According to PBEsol on HSE06 geometries, Se on Si's site next to a vacancy of Si in diamond cubic Si (Fd-3m) (charge -1, spin 1/2, about Cs symmetry, nucleus: Si with 4 Si at 2.36 to 2.38 Å, 6.22 Å from the atom with the most spin, mean of 2 alike) (remark: not a gapped ground state in this method; sensitive to the k-mesh; rough, as it's sensitive to the k-mesh; the isotropic part lacks core polarization) has an isotropic ²⁹Si hyperfine coupling a of -9.51 MHz and an axial ²⁹Si hyperfine coupling b (A∥ = a + 2b) of -1.08 MHz.